Q: What does r²SCAN+rVV10 give for monoclinic Cs3TmAc2Se6 in C2/m, no. 12?
A: The atomic volume is 35.7 A^3/atom.

Q: What does r²SCAN give for tetragonal HfNiBC in P4/nmm, no. 129?
A: The mean Bader charge on hafnium atoms is 2.08 e, the mean Bader charge on nickel atoms is -0.17 e, the mean Bader charge on boron atoms is 0.41 e and the mean Bader charge on carbon atoms is -2.32 e.

Task: estimate the r²SCAN result for trigonal RbMnAtO6 in P312, no. 149.
Answer: atomic volume 16.6 A^3/atom

Q: What does r²SCAN+rVV10 give for monoclinic FeNbTe2 in P21/c, no. 14?
A: The R at λ = 450 nm is 41 %, the R at λ = 550 nm is 41 %, the R at λ = 633 nm is 41 % and the R at λ = 650 nm is 41 %.